Computed values

r²SCAN+rVV10 run on FrYbSe2 [No. 166] finished: volume = 32.3 Å³/atom
HSE06 run on Na3Pa2NbN6 [No. 12] finished: calculated band gap = 2.33 eV
r2SCAN run on AuZnSb2 [Cm] finished: formation energy = 0.00 eV/atom
r2SCAN run on Cs2PtPa3O12 [No. 166] finished: electron density of states mass = 6.7 m_e, effective density of conduction states at 300 K = 4.4e+20 per cm³, distance to the next conduction band of its spin = 0.03 eV, hole mass = 4.9 m_e, hole density of states mass = 3.8 m_e, effective density of valence states at 300 K = 1.9e+20 per cm³